Computed values

Fe$_6$GeSb$_3$ (space group P6$_3$/m) by r²SCAN, with faces that a learned potential relaxed and DFT didn't => formation energy of a 5 nm particle, from slabs that a learned potential relaxed and DFT didn't 0.229 eV per atom
Li$_2$LaSi$_2$C (space group I4/mmm), face: (0 0 1) by PBEsol, with faces that a learned potential relaxed and DFT didn't => formation energy of a 5 nm particle, from slabs that a learned potential relaxed and DFT didn't -0.145 eV per atom
CaNiO3 (space group P6322) by r²SCAN, with faces that a learned potential relaxed and DFT didn't => formation energy of a 5 nm particle, from slabs that a learned potential relaxed and DFT didn't -1.809 eV per atom
Gd2S3 (space group Pnma) by r²SCAN, with faces that a learned potential relaxed and DFT didn't => formation energy of a 5 nm particle, from slabs that a learned potential relaxed and DFT didn't -2.187 eV per atom
Sr$_3$IrO$_6$ (space group Ia$\bar{3}$) by r²SCAN+rVV10, with faces that a learned potential relaxed and DFT didn't => formation energy of a 5 nm particle, from slabs that a learned potential relaxed and DFT didn't -2.125 eV per atom
Ba$_4$IrO$_6$ (space group R$\bar{3}$c) by r²SCAN+rVV10, with faces that a learned potential relaxed and DFT didn't => formation energy of a 5 nm particle, from slabs that a learned potential relaxed and DFT didn't -2.322 eV per atom
L12 TiPt$_3$ (space group Pm$\bar{3}$m) by r²SCAN, with faces that a learned potential relaxed and DFT didn't => formation energy of a 5 nm particle, from slabs that a learned potential relaxed and DFT didn't -0.608 eV per atom
Be15Se17 (space group Cmm2) by r²SCAN+rVV10, with faces that a learned potential relaxed and DFT didn't => formation energy of a 5 nm particle, from slabs that a learned potential relaxed and DFT didn't -0.769 eV per atom